Simulation summary

Within r2SCAN+rVV10, monoclinic (P21/c) ZrO2 with Ho on 6.25% of the cation sites and compensating vacancies on 1.56% of the O sites (stress-free, one quasi-random Zr30Ho2O63 cell) is found to have an average Born effective charge of Ho of 3.91 e, an average Born effective charge of Zr of 5.27 e and an average Born effective charge of O of -2.63 e.